crystal & case & theory & remark & result \\
\hline
a-InGaZnO (In:Ga:Zn = 3:1:2) & O atom (bonded to 4 In; 2.89 Å from the defect) at an O vacancy holding two H (charge +2; as one H on metal and a hydroxyl; the missing O was bonded to 2 In, 1 Ga and 1 Zn; nearest metals In at 2.0 Å, In at 2.2 Å, Ga at 2.2 Å, Zn at 2.9 Å and Ga at 3.4 Å) & HSE06 on r2SCAN geometries & such values missed their lab check; a learned potential made the glass & quadrupole coupling C_Q of ¹⁷O 1.88 MHz \\
indium gallium oxide (amorphous, 1 In per 5 Ga) & O atom (neighbours Ga at 1.86 Å (which has 5 O), Ga at 1.93 Å (4 O), In at 2.07 Å (6 O); 3.8 Å from the defect) at an O vacancy holding two H (charge 0; as two H on metals; the missing O was bonded to 3 Ga; nearest metals Ga at 2.0 Å, Ga at 2.0 Å, Ga at 2.5 Å, Ga at 3.2 Å and Ga at 3.6 Å) & LAK on r2SCAN geometries & such values missed their lab check; a learned potential made the glass & quadrupole coupling C_Q of ¹⁷O 4.40 MHz; field-gradient asymmetry η 0.32 \\
indium gallium oxide (amorphous, 3 In per 1 Ga) & O atom (bonded to 3 In at 2.06 to 2.11 Å) (the higher in coupling of 2 such), melt-quench model no. 2, without defects & r²SCAN & such values missed their lab check; a learned potential made the glass & quadrupole coupling C_Q of ¹⁷O 5.56 MHz; field-gradient asymmetry η 0.44 \\
indium gallium oxide (amorphous, 1 In per 1 Ga) & O atom (bonded to 3 In and 1 Ga; 3.66 Å from the defect) at an O vacancy (charge +2; the missing O was bonded to 3 In; nearest metals In at 1.9 Å, In at 2.3 Å, In at 2.4 Å, In at 3.1 Å and Ga at 3.2 Å) & r²SCAN & such values missed their lab check; a learned potential made the glass & quadrupole coupling C_Q of ¹⁷O 3.31 MHz; field-gradient asymmetry η 0.37 \\
amorphous form of InGaZnO$_4$ & O atom (neighbours Zn at 1.91 Å (which has 4 O), In at 2.05 Å (5 O), In at 2.07 Å (6 O), Zn at 2.44 Å (4 O); 2.58 Å from the defect) at an O vacancy holding two H (charge 0; as two H on metals; the missing O was bonded to 2 In, 1 Ga and 1 Zn; nearest metals Ga at 2.1 Å, In at 2.2 Å, Zn at 2.3 Å, In at 2.5 Å and Zn at 3.2 Å) & LAK on r2SCAN geometries & such values missed their lab check; a learned potential made the glass & quadrupole coupling C_Q of ¹⁷O 4.33 MHz; field-gradient asymmetry η 0.63 \\
a-InGaZnO (In:Ga:Zn = 1:3:2) & O atom (bonded to 2 Ga and 1 Zn; 3.22 Å from the defect) at interstitial H (charge -1; as a hydroxyl; nearest metals Ga at 2.4 Å, Zn at 2.7 Å, Ga at 2.9 Å, In at 3.1 Å and In at 3.2 Å) & r²SCAN & such values missed their lab check; a learned potential made the glass; metals trap two of the electrons, and in HSE06 such forms are almost never as stable as charge +1; includes a lasting rearrangement of the glass & quadrupole coupling C_Q of ¹⁷O 5.88 MHz; field-gradient asymmetry η 0.62 \\
gallium zinc oxide (amorphous, 2 Ga per 1 Zn) & O atom (bonded to 2 Ga and 1 Zn at 1.82 to 2.06 Å), melt-quench model no. 2, without defects & r2SCAN with semicore states & such values missed their lab check; a learned potential made the glass & quadrupole coupling C_Q of ¹⁷O 5.39 MHz \\
a-InGaZnO (In:Ga:Zn = 1:2:1) & O atom (bonded to 3 Ga; 3.87 Å from the defect) at an O vacancy (charge +2; the missing O was bonded to 3 In; nearest metals In at 2.3 Å, In at 2.5 Å, In at 2.7 Å, Ga at 3.3 Å and Ga at 3.9 Å) & r²SCAN & such values missed their lab check; a learned potential made the glass & quadrupole coupling C_Q of ¹⁷O 5.78 MHz; field-gradient asymmetry η 0.34 \\
amorphous Ga2O3 & O atom (bonded to 4 Ga; to 3 Ga without the defect; 3.32 Å from the defect) at an O vacancy (charge +2; the missing O was bonded to 3 Ga; nearest metals Ga at 2.2 Å, Ga at 2.3 Å, Ga at 2.7 Å, Ga at 3.3 Å and Ga at 3.8 Å) & r²SCAN & such values missed their lab check; a learned potential made the glass & quadrupole coupling C_Q of ¹⁷O 1.86 MHz; field-gradient asymmetry η 0.83 \\
gallium zinc oxide (amorphous, 1 Ga per 5 Zn) & O atom (bonded to 4 Zn at 1.93 to 1.96 Å), melt-quench model no. 2, without defects & r2SCAN with semicore states & such values missed their lab check; a learned potential made the glass & quadrupole coupling C_Q of ¹⁷O -1.32 MHz \\
indium zinc oxide (amorphous, 1 In per 3 Zn) & O atom (neighbours Zn at 1.98 Å (which has 4 O), In at 2.06 Å (5 O), Zn at 2.07 Å (4 O), In at 2.17 Å (5 O); 3.47 Å from the defect) at an O vacancy (charge +2; the missing O was bonded to 1 In and 3 Zn; nearest metals Zn at 1.7 Å, In at 2.0 Å, Zn at 2.6 Å, Zn at 3.1 Å and Zn at 3.2 Å) & HSE06 on r2SCAN geometries & such values missed their lab check; a learned potential made the glass & quadrupole coupling C_Q of ¹⁷O -2.66 MHz; field-gradient asymmetry η 0.70 \\
amorphous In-Ga-Zn oxide (In:Ga:Zn = 2:1:1) & O atom (bonded to 2 In and 2 Ga at 1.88 to 2.47 Å), defect-free, quenched sample 3 & r2SCAN with semicore states & such values missed their lab check; a learned potential made the glass & quadrupole coupling C_Q of ¹⁷O -2.54 MHz \\